With PET-MAD-S 1.6 (machine-learned potential), we obtain for MgTaAu$_{2}$ (space group Pmmm) a lowest q = 0 optical phonon frequency ν$_{opt}$ (minus sign if imaginary) of 69.08 1/cm.
With vdW-DF, we obtain for Cd4HgSeTe4 (space group I-4m2) a lowest q = 0 optical phonon frequency ν$_{opt}$ (minus sign if imaginary) of 23.85 1/cm.
With DFT-HSE06, we obtain for diindium trioxide (space group Pbcn) a lowest q = 0 optical phonon frequency ν$_{opt}$ (minus sign if imaginary) of 98.40 1/cm.
Calculations on hafnium trialuminide (space group Pm$\bar{3}$m) (at 12 gigapascals) with MACE-MPA-0 (machine-learned potential) yield a lowest q = 0 optical phonon frequency ν$_{opt}$ (minus sign if imaginary) of 228.7 1/cm.